DFT results

Q: What does r²SCAN give for a (101) slab of ThCr2Si2-type Ir2CeSi2 (Si-terminated, with Ir beneath)?
A: The surface energy σ is 1.87 J m-2.

Task: estimate the r²SCAN result for a (11-20) slab of MoLaN3 in R3c, rhombohedral (terminated by half a plane of N, with half a plane of N and N beneath).
Answer: surface energy σ 1.20 J m-2

Q: What does r²SCAN give for a (10-10) slab of AlSc3N2 in P6_3/mmc, hexagonal (terminated by 0.5 Al (out of ScAl), with Sc (out of ScN), N (out of ScN), ScAl0.5 (out of ScAl) and ScN beneath)?
A: The surface energy σ is 1.38 J m-2.

Task: estimate the r²SCAN result for a (100) slab of HfCaSiO5 in C2/c, monoclinic (O-terminated, with O and CaHfSiO beneath).
Answer: surface energy σ 0.93 J m-2

Task: estimate the r²SCAN result for a (101) slab of GaPdSc in Pnma, orthorhombic (Pd-terminated, with Sc2Ga beneath).
Answer: surface energy σ 1.31 J m-2

Q: What does r²SCAN+rVV10 give for a (010) slab of InAgTeSe in Cc, monoclinic (InTeSe-terminated, with Ag beneath)?
A: The surface energy σ is 0.42 J m-2.

Q: What does r²SCAN+U give for the (010) surface of Ni2V2O7 in P21/c (ending in O (out of Ni2O5) over V, O, Ni2O4 (out of Ni2O5) and O)?
A: The surface energy σ is 0.72 J m-2.

Task: estimate the r²SCAN result for the (111) surface of YScO3 in Ibca (ending in O over 2 O).
Answer: surface energy σ 1.04 J m-2

Q: What does r²SCAN give for a (010) slab of MgSr3Ge2 in Ibam, orthorhombic (Sr-terminated, with Ge beneath)?
A: The surface energy σ is 0.58 J m-2.

Q: What does r²SCAN+U give for a (0001) slab of MoCaF6 in R-3, rhombohedral (terminated by half a plane of Ca, with 3 F beneath)?
A: The surface energy σ is 0.45 J m-2.

Q: What does r²SCAN+rVV10 give for a (001) slab of AgC2S2O6F6 in P-1, triclinic (terminated by 2 F, with F beneath)?
A: The surface energy σ is 0.08 J m-2.

Task: estimate the r²SCAN+rVV10 result for the (10-11) surface of Pb2Bi2Te5 in P-3m1 (ending in half a plane of Te over Te and Te).
Answer: surface energy σ 0.55 J m-2

Q: What does r²SCAN give for a (010) slab of Na3ThP3O11 in P-1, triclinic (O-terminated, with half a plane of Na and O beneath)?
A: The surface energy σ is 0.43 J m-2.

Q: What does r²SCAN give for a (100) slab of Cu2SiSeS2 in Imm2, orthorhombic (Cu2SiSeS2-terminated, with Cu2SiSeS2 beneath)?
A: The surface energy σ is 0.36 J m-2.

Task: estimate the r²SCAN result for the (10-12) surface of Hf in P63/mmc (ending in Hf over 2 Hf).
Answer: surface energy σ 1.84 J m-2

Q: What does r²SCAN give for a (100) slab of CuSrTeF in P4/nmm, tetragonal (CuSrTeF-terminated, with CuSrTeF beneath)?
A: The surface energy σ is 0.53 J m-2.

Task: estimate the r²SCAN result for the (001) surface of K2Y4Cu4Se9 in C2/m (ending in Cu over Se).
Answer: surface energy σ 0.48 J m-2

Task: estimate the r²SCAN+rVV10 result for a (010) slab of AgBSe2 in C2/c, monoclinic (terminated by 2 Se, with Ag beneath).
Answer: surface energy σ 0.26 J m-2

Q: What does r²SCAN give for a (103) slab of Ce2O2Te in I4/mmm, tetragonal (O-terminated, with Ce beneath)?
A: The surface energy σ is 0.68 J m-2.

Q: What does r²SCAN give for a (110) slab of alpha-MgH2 (H-terminated, with Mg2H2 beneath)?
A: The surface energy σ is 0.57 J m-2.

Q: What does r²SCAN+rVV10 give for a (001) slab of KDy(C2O4)(SO4)·H2O in P2_1/c, monoclinic (O-terminated, with 2 H (out of DyH2), O, S, 2 O, O, Dy (out of DyH2) and O beneath)?
A: The surface energy σ is 0.76 J m-2.

Task: estimate the r²SCAN result for a (001) slab of VTiP in Pnma, orthorhombic (Ti-terminated, with P beneath).
Answer: surface energy σ 2.54 J m-2

Task: estimate the r²SCAN+rVV10 result for a (001) slab of AlInCl4 in Pnma, orthorhombic (terminated by 2 Cl, with In, Al and Cl beneath).
Answer: surface energy σ 0.16 J m-2

Q: What does r²SCAN give for the (100) surface of cubic TiS2 in Fd-3m (ending in TiS2 over TiS2)?
A: The surface energy σ is 0.44 J m-2.

Q: What does r²SCAN give for a (10-11) slab of Al3GaO6 in R-3, rhombohedral (GaO-terminated, with O beneath)?
A: The surface energy σ is 2.14 J m-2.

Task: estimate the r²SCAN+rVV10 result for a (101) slab of Y5SbTe5 in C2/m, monoclinic (Y5SbTe5-terminated, with Y5SbTe5 beneath).
Answer: surface energy σ 0.60 J m-2

Task: estimate the r²SCAN result for a (110) slab of UNa4O5 in I4/m, tetragonal (Na-terminated, with O beneath).
Answer: surface energy σ 0.47 J m-2

Q: What does r²SCAN give for a (010) slab of OsNd2NaO6 in P2_1/c, monoclinic (O-terminated, with O and Nd beneath)?
A: The surface energy σ is 1.41 J m-2.

Task: estimate the r²SCAN result for a (110) slab of Ta5Si in Cmmm, orthorhombic (terminated by half a plane of Si, with Ta beneath).
Answer: surface energy σ 2.46 J m-2

Task: estimate the r²SCAN+U+rVV10 result for the (010) surface of Mn(SO4)2 in C2/m (ending in 2 O over MnS2O4).
Answer: surface energy σ 0.13 J m-2

Q: What does r²SCAN give for the (103) surface of Ca3Ag2Zn in P4/mmm (ending in Ca3Ag2Zn over Ca3Ag2Zn)?
A: The surface energy σ is 0.68 J m-2.

Task: estimate the r²SCAN result for a (101) slab of C11b MoGe2 (Ge-terminated, with Mo beneath).
Answer: surface energy σ 1.64 J m-2